First-principles data

r2SCAN-D4//ωB97X-D3(BJ) run on gas-phase dissociative electron attachment e⁻ + ZnMe(OPh) → ZnMe + OPh⁻ (remark: not checked against measurements) finished: thermochemical reaction threshold ΔE(0 K) = 0.88 eV
harmonic transition-state theory on rev-vdW-DF2 run on conversion of adsorbed AlCl2 and adsorbed CuI into adsorbed AlCl2I and adsorbed Cu on Al-terminated θ-CuAl2(001) (remark: this method missed its lab check on barriers; the surface itself rearranges; the saddle is only one stage's, and another may be higher; DFT didn't follow the whole path) finished: log10 of the reverse rate constant in s⁻¹ at 300 °C, per site at unit coverages = 9.2
r2SCAN+rVV10 run on clean Pt(111), reaction BuPO3H2 → O2P(OH)Bu* + H* (by O-H scission; BuPO3H2 = butylphosphonic acid), A = 1.07 nm² per cell (remark: its electronic state is in doubt) finished: d_TS(O–H) of the bond cleaved in the reaction = 1.47 Å, lower limit of the transition-state imaginary frequency = 499 cm⁻¹, ZPE correction to the transition-state energy, relative to the separated reactants = -0.17 eV
HSE06 at r2SCAN's lattice run on monoclinic HfO2 in P21/c, No. 14, Mg substituting for Hf, q = 0, point group C1 finished: average distance between the defect Mg atom and 4 neighboring O atoms = 2.068 Å, length of the defect's O-O bond = 1.460 Å
r2SCAN run on c-In2O3, In-vacancy-assisted migration of In-site Fe, path: the lowest for long-range travel, charge -3 (remark: not checked against measurements) finished: activation barrier for hopping = 1.91 eV
CCSD(T)//ωB97X-D3(BJ) run on gaseous TeHMe, name: hydrido(methyl)tellurium (remark: not checked against measurements; the ion is at best metastable) finished: adiabatic electron affinity (anion is a weakly bound complex of fragments) = -0.08 eV, vertical detachment energy of the anion (weakly bound fragments) = 2.10 eV
ωB97X-D3(BJ) run on gaseous SnMe3(O2CH), name: (formato)trimethyltin finished: ZPE = 3.611 eV
PBEsol run on In-doped wurtzite GaN with In on 33.3% of cation sites, zero stress, single Ga32In16N48 SQS, lowest-energy unconstrained switching path found, 48 f.u. reversed (remark: not checked against measurements) finished: barrier height for polarization switching = 105.4 meV per formula unit
r2SCAN+rVV10 run on TiO2 glass, reaction Ti-O + H2O → Ti-OH + H-O of one molecule with one Ti-O bond, TS, one site selected for low E_TS: d(Ti–O) = 1.92 Å, CN(attacked Ti) = 5 O, CN(leaving O) = 3 Ti, angles to the bond 105° and 114° (remark: a learned potential made the glass; other bonds change too; the attacked bond doesn't fully break) finished: Bader atomic charge Q of the attacked titanium centre = 2.30 e, QTAIM charge of the leaving O atom = -1.30 e, QTAIM charge of the molecule's O atom = -1.26 e, Bader charge q(H) of the transferred atom = 0.66 e
binary-encounter-Bethe (BEB) theory on Hartree-Fock orbitals with an ωB97M-V threshold run on gaseous CH2FCF2, name: 1,1,2-trifluoroethyl radical (remark: not checked against measurements) finished: electron kinetic energy at the ionisation cross-section peak (E_peak) = 112 eV
r2SCAN on r2SCAN+rVV10 geometries run on bare, unpassivated NiSi(010) (space group No. 62, Pnma setting, b shortest), surface Ni atom (bonded to 4 Si, and to C and Co of the adsorbate; level with the adsorbate-free surface's top heavy atom) beside intact adsorbed CoCp(CO)2, θ = 0.89 nm⁻² (remark: the thin slab distorts; the surface is metastable, as it has a lower form; partly dissociated, with a bond stretched by over 18%; a bond of the surface opens) finished: ground-state partial charge on Ni from Bader analysis = -0.35 e, atoms-in-molecules (AIM) charge on Ni with the core vacancy present and its charge counted = -0.02 e
scalar-relativistic LDA run on isolated neutral Sr–Sn atom pair, lowest state identified, atoms colliding head-on, vs. initial relative kinetic energy (remark: not checked against measurements) finished: distance of closest approach r_0 at E = 1 eV = 2.291 Å, distance of closest approach r_0 at E = 3 eV = 2.104 Å, distance of closest approach r_0 at E = 10 eV = 1.813 Å, distance of closest approach r_0 at E = 30 eV = 1.526 Å, distance of closest approach r_0 at E = 100 eV = 1.207 Å, distance of closest approach r_0 at E = 300 eV = 0.937 Å
ωB97M-V//PBE0-D3(BJ) run on gaseous Mo(NEt2)5 finished: ground-state spin multiplicity = 2
HSE06 on r2SCAN geometries run on amorphous In-Zn mixed oxide with a molar In-to-Zn ratio of 1:3, Zn atom (bonded to 5 O; 3.70 Å from the defect) at an O vacancy holding one H (charge -1; as H on metal; the missing O was bonded to 1 In and 3 Zn; nearest metals Zn at 1.5 Å, Zn at 1.7 Å, Zn at 1.8 Å, Zn at 2.6 Å and Zn at 2.9 Å) (remark: such values missed their lab check; a learned potential made the glass; metals trap two of the electrons, and in HSE06 such forms are almost never as stable as charge +1) finished: zinc-67 quadrupolar coupling C_Q = 18.2 MHz
r2SCAN+rVV10 run on otherwise H-covered Ge(110), band of the umbrella of SiH3 bonded to Ge (one mode per cell) at the reacting site after the step SiH4(g) → SiH3* + H* (at two bonded surface atoms (bare Ge and bare Ge)), 1.4 nm² cell (remark: not checked against measurements; this method's intensities are noisy on Si and Ge, and weak ones by twofold or more; the product may have lower forms) finished: absolute IR intensity A per cell (E-field perpendicular to the surface) = 100 km/mol
ωB97M-V with measured sublimation enthalpies and rev-vdW-DF2's formation energy of the solid run on the reaction 4 Ir(acac)3(g) + 5 SiHCl3(g) + 23 H2(g) → Ir4Si5(s) + 12 CH3CHCH2(g) + 12 CH2CO(g) + 15 HCl(g) + 12 H2O(g), acac: acetylacetonate (remark: this method missed its lab check) finished: heat of reaction at 298 K (ΔH) = 15.48 eV
HSE06 on r2SCAN geometries run on a-InGaZnO (In:Ga:Zn = 1:1:4), Zn atom (neighbours O at 1.95, 1.96 and 1.97 Å; nearest metal Zn at 2.84 Å; 2.08 Å from the defect) with the most spin in its sphere at an O vacancy (charge +1; the missing O was bonded to 4 Zn; nearest metals Zn at 1.9 Å, Zn at 2.1 Å, Zn at 2.3 Å, Zn at 3.1 Å and In at 3.5 Å) (remark: a learned potential made the glass; this form is never the stable one in HSE06) finished: integrated s spin density within the atom's PAW sphere = 0.058 electrons, p contribution to the atom's net spin in its projector augmented-wave (PAW) sphere = 0.053 electrons, n_d↑ − n_d↓ in the atom's PAW sphere = 0.001 electrons
ωB97X-D3(BJ) run on gaseous SiCpF2⁻, singlet, rearranged, anion of: (cyclopentadienyl)difluorosilicon finished: shortest Si–C interatomic distance = 2.132 Å, shortest Si–F interatomic distance = 1.680 Å
detailed balance with unit sticking on r2SCAN+rVV10//rev-vdW-DF2 run on CH3CHCHC(CH3)O/RhAl(110) with mixed Al/Rh termination (remark: the same calculation in rev-vdW-DF2 missed its lab check on binding energies) finished: common logarithm of the desorption rate coefficient k_des in s⁻¹ at 200 °C = -1.0, common logarithm of the desorption rate coefficient k_des in s⁻¹ at 300 °C = 2.5, common logarithm of the desorption rate coefficient k_des in s⁻¹ at 400 °C = 4.9
r2SCAN run on amorphous In-Ga-Zn oxide (In:Ga:Zn = 2:1:1), O atom (neighbours Zn at 1.95 Å (which has 4 O), In at 2.27 Å (4 O), In at 2.30 Å (6 O), In at 2.35 Å (6 O); 3.31 Å from the defect) at an O vacancy (charge +1; the missing O was bonded to 2 In and 1 Ga; nearest metals In at 2.0 Å, In at 2.1 Å, Ga at 2.8 Å, Zn at 3.7 Å and Ga at 3.8 Å) (remark: not checked against measurements; a learned potential made the glass; this form is never the stable one in HSE06) finished: contact hyperfine parameter for O-17 = -40.1 MHz, ¹⁷O HFC tensor principal value of least magnitude = -29.9 MHz, principal value of A(¹⁷O) with the second-largest magnitude = -30.1 MHz, principal ¹⁷O HFCC (largest in magnitude) = -60.2 MHz
PBEsol ΔSCF on r2SCAN+rVV10 geometries run on Ru(0001)-(1×1)-H with H in all fcc hollows, C atom (in C6H16N, which has no bond to the surface; bonded to 3 H and C; one of 3 alike) of reacted NEt3 (turned into C6H16N (with H from the slab, with no bond to the surface)), θ = 0.99 nm⁻² (remark: its lab check passed, but had no case like this; other products may be lower; the hole is probably overscreened in this small cell; a charge-transfer final state, so the main line may lie higher) finished: C 1s BE (vs. E_F, one-point calibration to experiment) = 286.15 eV
transition-state theory with Eckart tunneling on ωB97M-V//ωB97X-D3(BJ) run on gas-phase reaction Si(CH3)3(OCH3) + HOSiH2OSiH2OH → Si(CH3)3(OSiH2OSiH2OH) + CH3OH, second reactant: a molecular model of a pair of neighbouring silanols; surface modeled: silica (remark: not checked against measurements; a proton relay through the neighboring OH wasn't searched, and can be far lower) finished: log10 of the reaction efficiency k/k_coll at 100 °C in the high-pressure limit = -20.1, log10 of the reaction efficiency k/k_coll at 200 °C in the high-pressure limit = -17.4, log10 of the reaction efficiency k/k_coll at 300 °C in the high-pressure limit = -15.7, log10 of the reaction efficiency k/k_coll at 400 °C in the high-pressure limit = -14.5
LDA on rescaled PBEsol geometries run on Ni in Fm-3m, No. 225, kink site on a step edge running along [011] on the (100) face, from the unreconstructed (11 -2 1) vicinal surface, kink spacing 7.3 Å, terrace width 9.0 Å (remark: the same calculation in r2SCAN+rVV10 missed its lab check) finished: kink creation energy = 201 meV, average thermal kink spacing estimated at 25 °C for non-interacting kinks = 310 nm, average thermal kink spacing estimated at 200 °C for non-interacting kinks = 17 nm, average thermal kink spacing estimated at 400 °C for non-interacting kinks = 4.2 nm
HSE06 run on O-vacancy defect near the interface of an amorphous Al2O3 film on amorphous InGa3Zn2O8, 5.1 Å into the amorphous Al2O3 from interface 2, total charge +2, reaction: H in the O vacancy + H on a nearby anion → the vacancy + H2 (remark: one path at one site in one model; the H2 is bound to the site; the reactants have a lower arrangement; not checked against measurements) finished: E_a,fwd = 0.74 eV, ΔE = E_final − E_initial = 0.68 eV
ωB97X-D3(BJ) run on reactant complex (RC) for the ligand-exchange reaction IrCl(CO)3 + AlH3 → IrH(CO)3 + AlH2Cl in the gas phase, singlet state finished: length of the Ir–Cl bond that is cleaved in the reaction = 2.31 Å, Ir–Cl Mayer BO (bond cleaved in the reaction) = 0.79, length of the Al–H bond that is cleaved in the reaction = 1.60 Å, Al–H Mayer BO (bond cleaved in the reaction) = 0.93, Ir–H separation for the bond created by the reaction = 3.24 Å, Ir-H MBO (bond formed on reaction) = 0.00
transition-state theory on optB88-vdW//r2SCAN+rVV10 run on a-MoO3 surface (4.1 OH nm⁻²) representing the native oxide of molybdenum, tetrakis(dimethylamido)hafnium adsorbed on a full inhibitor layer of acetic acid (bound by AcOH + OH* → C2H3O2* + H2O; 4.1 per nm²), surface cell area 1.46 nm², p = 10 Pa (remark: not checked against measurements; a structure isn't fully relaxed; includes a rearrangement of the surface; one patch of a glass that a learned potential made; the reference layer relaxed to a lower form; with estimated vibrations) finished: log10 of the equilibrium site occupancy (fraction of sites) by the intact molecule at 250 °C, neglecting reactions = -2.6
ωB97X-D3(BJ) run on gaseous CrF3⁺, triplet, cation of: chromium trifluoride finished: harmonic vibrational frequency of mode 1 of 6 (ascending order) = 147 cm⁻¹, harmonic vibrational frequency of mode 2 of 6 (ascending order) = 215 cm⁻¹, harmonic vibrational frequency of mode 3 of 6 (ascending order) = 220 cm⁻¹, harmonic vibrational frequency of mode 4 of 6 (ascending order) = 806 cm⁻¹, harmonic vibrational frequency of mode 5 of 6 (ascending order) = 944 cm⁻¹, harmonic vibrational frequency of mode 6 of 6 (ascending order) = 945 cm⁻¹
ωB97M-V//ωB97X-D3(BJ) run on the gas-phase dissociation Al(NMe3) → Al + NMe3 (remark: not checked against measurements) finished: BDE at 0 K = 0.57 eV
r2SCAN-D4//PBE0-D3(BJ) run on the gas-phase reaction Se(NHMe)2 → SeH(NHMe) + HN=CH2 (remark: not checked against measurements) finished: molar enthalpy of reaction, Δ_rH_m, at 298 K = 76.2 kJ mol⁻¹
optB88-vdW//rev-vdW-DF2 run on adsorbed Cl atom on the Si-terminated IrSi(011) surface (axes b < a < c) (remark: the same calculation in rev-vdW-DF2 missed its lab check) finished: adsorbate binding energy (negative = attractive) = -3.61 eV, formation energy referenced to gas-phase HCl and H2 = -1.40 eV
HSE06 on r2SCAN geometries run on amorphous In-Zn oxide (In:Zn = 5:1), O atom (bonded to 3 In and 1 Zn; 3.53 Å from the defect) at interstitial H (charge -1; as a hydroxyl; nearest metals In at 2.5 Å, In at 2.6 Å, In at 2.6 Å, In at 2.7 Å and In at 3.0 Å) (remark: such values missed their lab check; a learned potential made the glass; it may ionize in a larger cell; metals trap two of the electrons, and in HSE06 such forms are almost never as stable as charge +1; includes a lasting rearrangement of the glass) finished: electric quadrupole coupling constant C_Q of the O-17 nucleus = 3.11 MHz
HSE06 run on alpha-Al2O3 in R-3c, No. 167, Ga substituting for Al, μ_tot(q = 0) = 0 μB, μ_tot(q = -1) = 1 μB (remark: one charge is never the lowest (negative U); from an extrapolated curve; such values missed their lab check) finished: structural relaxation energy of the q = -1 state from the atomic positions of the q = 0 state = 1.66 eV, electron–phonon coupling strength (Huang–Rhys factor) in charge state -1, from the geometry of charge state 0 = 31